single gas-phase pair of neutral Be and Os atoms, lowest electronic state found, classical scattering by the repulsive part of the potential, by centre-of-mass energy by scalar-relativistic PBE0 (remark: not checked against measurements) => momentum transfer cross-section σmt at a collision energy of 100 eV 2.34 Å², momentum transfer cross-section σmt at a collision energy of 300 eV 1.33 Å², momentum transfer cross-section σmt at a collision energy of 1000 eV 0.629 Å², momentum transfer cross-section σmt at a collision energy of 3000 eV 0.279 Å²
NH₂/NH-terminated amorphous Si₃N₄ (4.3 NH₂/nm², 4.3 NH/nm²), Mo(CO)6 adsorbed on a full inhibitor layer of butyltrihydroxysilane (bound by Si(nBu)(OH)3 + NH2* → SiC4H11O3* + NH3; 3.4 per nm²), less one molecule per cell,, 1.16 nm² cell, gas at 10 Pa by transition-state theory on HSE06-D3(BJ)//r²SCAN+rVV10 (remark: not checked against measurements; one patch of a glass that a learned potential made; the reference layer relaxed to a lower form; the slab has a lower form; with estimated vibrations) => base-10 logarithm of the equilibrium fractional coverage of the intact adsorbate at 250 °C, without reactions -5.0
gas-phase dissociation PH2(OEt) → PH2 + OEt by PBE0-D3(BJ)//ωB97X-D3(BJ) (remark: not checked against measurements; a structure keeps a stray imaginary mode) => bond strength (BDE, 0 K) 3.16 eV
gaseous VO(NH2)2, name: diamidooxovanadium by PBE0-D3(BJ)//ωB97X-D3(BJ) (remark: not checked against measurements) => VIE 8.20 eV, adiabatic IE 7.91 eV, vertical electron affinity EA_v 0.18 eV, EA_adiab 0.83 eV, VDE of the anion 1.59 eV
amorphous 5:1:3 indium-gallium-zinc oxide, In atom (bonded to 6 O; 2.87 Å from the defect) at interstitial H (charge -1; as a hydroxyl; nearest metals Zn at 2.6 Å, In at 2.8 Å, In at 2.9 Å, In at 3.1 Å and In at 3.1 Å) by r2SCAN meta-GGA (remark: not checked against measurements; a learned potential made the glass; metals trap two of the electrons, and in HSE06 such forms are almost never as stable as charge +1; includes a lasting rearrangement of the glass; without the cell's charged background, about 0.2 eV higher per unit of positive charge; with the core hole its sign may differ) => initial-state In 1s core-level binding energy shift relative to the In average in the defect-free film -0.50 eV, initial-state In 1s core-level binding energy shift relative to the same atom in the defect-free structure -0.10 eV
stack of MoS2, MoS2 and WS2 (bottom to top) in AbA CaC BcB stacking, sites lettered from the bottom, anions in capitals, strained to a common lattice by rev-vdW-DF2 (remark: not checked against measurements) => perpendicular separation of neighbouring atomic planes across the gap between layers 1 and 2 from the bottom 3.017 angstrom, perpendicular separation of neighbouring atomic planes across the gap between layers 2 and 3 from the bottom 3.032 angstrom
gas-phase dissociative electron attachment e⁻ + GeCl2(OiPr) → GeCl2 + OiPr⁻ by ωB97M-V//ωB97X-D3(BJ) (remark: not checked against measurements) => reaction threshold energy from thermochemistry at 0 K -0.02 eV
Cu(111) (clean surface), reaction [C4H9S]* + Ru(tmm)(CO)3 → [C4H9S]Ru(tmm)(CO)2* + CO (Ru(tmm)(CO)3 = tricarbonyl(trimethylenemethane)ruthenium) at a full inhibitor layer of butanethiol (bound by BuSH → C4H9S* + ½ H2; 6.1 per nm²), less one molecule per cell,, 1.48 nm² cell, gas at 10 Pa by transition-state theory on r²SCAN+rVV10 (remark: not checked against measurements; a higher saddle may lie on the way; from a constrained structure, not a true saddle; with estimated vibrations) => Arrhenius Ea of the reaction from the adsorbed state at 250 °C 2.84 eV, log₁₀ of the Arrhenius prefactor for the surface reaction starting from the adsorbed state, in s⁻¹, at 250 °C 13.0, decadic logarithm of the rate coefficient in s⁻¹ for reaction out of the adsorbed state at 250 °C -14.3, log10 of the reverse rate constant in s⁻¹ at 250 °C 2.0, log10 of the reaction probability at 250 °C -27.5
clean amorphous InGaZnO₄ surface, Si atom (in ClH2Si; bonded to 2 H and Cl, and to O of the surface) of reacted SiH2Cl2 (split into ClH2Si (on O and Zn) and Cl (on Ga)), coverage 0.86 per nm² by r²SCAN ΔSCF on r²SCAN+rVV10 geometries (remark: its lab check passed, but had no case like this; one small patch, and a learned potential made the glass; other products may be lower) => Si 2p3/2 core-level binding energy (CLBE, from the surface's pre-adsorption vacuum level, aligned to one measured peak) 108.05 eV
cubic indium monoarsenide (space group F4̄3m), F at an interstitial site (Fᵢ), charge -1, no free-carrier scattering, 1e20 defects/cm³ by HSE06 (partly with r²SCAN force constants) + T-matrix and Boltzmann transport (remark: the same calculation in r2SCAN missed its lab check on dopants that give free carriers; the defect's scattering is probably a little low) => 200 K lattice thermal conductivity 26.2 W/(m K), 400 K lattice thermal conductivity 13.8 W/(m K), 600 K lattice thermal conductivity 9.16 W/(m K)
NH2 adsorbed on Rh(111) precovered with 1.3 (Cp) per nm², 1.57 nm² cell by rev-vdW-DF2 (remark: this method missed its lab check on clean surfaces; the clean surface's cell may differ in width) => E_ads − E_ads(clean surface), positive if weaker 0.09 eV
Al2 Sc1 (space group Fd3̄m), Sc self-interstitial (Scᵢ), having pushed one Al off its site by RPBE + dilute-defect thermodynamics (remark: not checked against measurements) => effective defect formation energy in the stoichiometric compound at low temperature 4.26 eV
titanium(III) nitride(601) surface (space group Fm3̄m), unreconstructed, vicinal to (100) by r²SCAN+rVV10 on rescaled PBEsol geometries (remark: not checked against measurements) => vacuum work function 2.90 eV; vs measured: TiN (Fm-3m): work function = 3.75 eV
substitutional N at the O site in a-InGaZnO with In:Ga:Zn = 3:1:1, at an O site originally bonded to In at 2.09 Å, In at 2.12 Å, In at 2.15 Å by HISS (remark: a learned potential made the glass; not checked against measurements, and a related check on crystals missed; one site in one model) => (+/−) CTL below the CBM 0.74 eV, (+/−) CTL above the VBM 2.49 eV
(3-aminopropyl)triethoxysilane adsorbed on Si(100)-(2×1), with one Cl on each dimer atom, coverage 0.42 per nm², intact by r²SCAN+rVV10 => length of the shortest adsorbate-to-surface N-Si bond 1.96 angstrom, smallest H-acceptor separation among adsorbate-donated N-H···Cl hydrogen bonds 2.48 angstrom, maximum change in C–N bond length upon adsorption 0.041 angstrom, maximum change in N–H bond length upon adsorption 0.017 angstrom, maximum change in C–O bond length upon adsorption 0.014 angstrom
gaseous ReS3, name: rhenium trisulfide by ωB97M-V//ωB97X-D3(BJ) (remark: not checked against measurements; spin-contaminated) => VIE 9.40 eV
a free-standing (001) film of 8 cation layers cut from polar orthorhombic (Pca21) ZrO2, polar axis c, with 2 H2O taken up on each face per 27 Å² cell, faces named by its polarization as cut by one-shot HSE06 on r²SCAN+rVV10 orbitals and geometries (remark: not checked against measurements) => ΔE_bulk of the parent phase relative to the m-phase (P21/c) 62.4 meV per cation
SiO2 on Si0.75Ge0.25(001) strained to Si, Si dangling bond (backed by two Si and one Ge, a centre of the Pb family) near the interface, 0.9 Å into the Si0.75Ge0.25 from interface 1, total charge 0, reaction: Si-H + HF → Si-F + H2 by HISS (remark: one path at one site in one model; the products have a lower arrangement; not checked against measurements) => FS energy vs. lone neutral passivated center and HF(g) -0.57 eV
the midpoint of the slip by 1/2[1-11] on (110) in a random bcc W0.833Ti0.167 alloy, without segregation by r2SCAN meta-GGA (remark: not checked against measurements) => GSF energy 1708 mJ/m²
gas-phase reaction BiCl3 + H2O → BiCl2(OH) + HCl by ωB97M-V//PBE0-D3(BJ) in PySCF (remark: not checked against measurements) => enthalpy of reaction at 298 K 55.0 kJ mol⁻¹
gas-phase dissociative ionization e⁻ + TaCl4(acac) → TaCl3(acac) + Cl⁺ + 2 e⁻, acac: acetylacetonato by ωB97M-V//ωB97X-D3(BJ) (remark: not checked against measurements) => reaction threshold energy from thermochemistry at 0 K 16.85 eV
o-Hf₀.₅Zr₀.₅O₂ layer with TiN(111) contacts on both sides and a surplus of 5.6 O atoms per nm², Zr atom (bonded to 8 O at 2.12 to 2.36 Å; 5.0 Å into the orthorhombic Hf0.5Zr0.5O2 from the electrode's outer plane that the polarization points towards) in a stack by r2SCAN meta-GGA (remark: one small model of the interface; the oxide has a head-to-head domain wall) => Bader partial charge q of zirconium (ground state) 2.66 e
isolated Ni adatom on Ti(0001), unreacted with the surface by DFT (PBEsol) (remark: the same calculation in r2SCAN+rVV10 missed its lab check; the program warned about an electronic state; the slab's magnetism may be an artefact) => adsorption energy relative to the isolated gas-phase atom (positive = exothermic) 5.60 eV
gas-phase electron-impact dissociative ionization e + SnCl₄(NH₃) → SnCl₄⁺ + NH₃ + 2e by B2GP-PLYP-D3(BJ)//ωB97X-D3(BJ) (remark: not checked against measurements) => reaction threshold energy from thermochemistry at 0 K 11.86 eV